Calculated properties

Compound, Symmetry, Case, Theory, Result
alpha′-Ag3In, -, -1% [111] uniaxial strain, LAK, N(E) within ~0.2 eV of EF 0.315 states/eV per atom; average electron speed at the Fermi level 12.24 10⁵ m/s
NbZr2CN2, I4mm, -, r²SCAN+SOC, N(E) within ~0.2 eV of EF 0.311 states/eV per atom
Ca2AgSn, P4/mmm, -, GGA-PBEsol, N(E) within ~0.2 eV of EF 0.438 states/eV per atom; isotropic shear modulus μ (Hill approximation) 24.23 GPa; Young's modulus (Voigt–Reuss–Hill average) 61.26 GPa; C11 66.25 GPa; C12 24.45 GPa; C13 35.32 GPa
Pd4AuIn, C2/m, 9 GPa, vdW-DF-cx, N(E) within ~0.2 eV of EF 0.464 states/eV per atom